With ωB97X-D3(BJ), we obtain for gaseous V(NCO)4 (name: tetrakis(isocyanato)vanadium) a stockholder (Hirshfeld) charge on V of 0.66 e, a Hirshfeld charge on each isocyanato ligand of -0.16 e, a Hirshfeld atomic spin population of vanadium of 0.85 and a Hirshfeld spin population on each isocyanato ligand of 0.04. With ωB97X-D3(BJ), we obtain for gaseous V(NtBu)Cl3⁺ (doublet, cation of: (tert-butylimido)trichlorovanadium) (remark: the ion is at best metastable) a stockholder (Hirshfeld) charge on V of 0.44 e, a NtBu Hirshfeld charge of 0.44 e, a Hirshfeld q_min(Cl) of 0.01 e, a maximum Hirshfeld atomic charge q_max(Cl) of 0.07 e, a Hirshfeld atomic spin population of vanadium of -0.03 and a tert-butylimido Hirshfeld spin population of 0.84.